DFT results

Crystal	System	Method	Remark	Result
NH* + * → H* + N* on Si-terminated NbSi₂(101̄2), with * a surface site	-	RPBE//rev-vdW-DF2	not checked against measurements; the surface itself rearranges	reaction energy for separately adsorbed reactants and products 0.25 eV
otherwise clean 2×1 surface of fully strained Si₀.₅Ge₀.₅(001) on Si, in-plane strain −2.0%	reaction PH2* → PH* + H* (decomposition of an adsorbed fragment; the group's H moves to a surface Si atom that is two bonds from its site, and its P atom bonds to a surface Ge atom that is two bonds from its site) at the two atoms of one dimer (Si-PH2 and Si-H), surface cell area 2.36 nm²	rev-vdW-DF2//r2SCAN+rVV10	not checked against measurements; one random arrangement of the alloy; the reference surface relaxed to a lower form	reaction energy into the product at the optimal site identified -0.03 eV
the reaction Al(CH3)Br* → AlBr* + CH3* on Al-terminated Al3Ta(110)	-	RPBE//rev-vdW-DF2	this method puts whole depositions too far uphill; the surface itself rearranges	reaction energy for separately adsorbed reactants and products 0.63 eV
CH₃OH* dissociation into CH₃O* and H* on the Si-terminated C49-TiSi₂(021) surface (a < c < b)	-	optB88-vdW//rev-vdW-DF2	not checked against measurements	reaction energy for separately adsorbed reactants and products -1.50 eV